Computed values

Task: estimate the PBEsol result for Ge diffusion along the Rh(111)/O-terminated α-quartz SiO2(0001) coincidence interface (commensurate 13:4 interface supercell, rotated 13.9°, SiO2 strained -1.5%/-1.5%) (remark: the same calculation in r2SCAN missed its lab check; an idealized interface).
Answer: E(substitutional Ge) − E(most stable Ge state there) 0.00 eV and relative energy of the substitutional Ge–vacancy pair on Rh sites, referenced to the most stable Ge state there 0.20 eV

Task: estimate the RPBE result for Ge transport along the coincidence interface of Cu(111) with TaN(0001) of WC type, Ta-terminated (commensurate 4:3 interface supercell, rotated 30°, TaN strained -0.6%/-0.6%) (remark: the same calculation in r2SCAN missed its lab check; an idealized interface).
Answer: E(substitutional Ge) − E(most stable Ge state there) 0.00 eV, relative energy of the substitutional Ge–vacancy pair on Cu sites, referenced to the most stable Ge state there 0.30 eV and relative energy of the Ge interstitial or interstitialcy, referenced to the most stable Ge state there 0.52 eV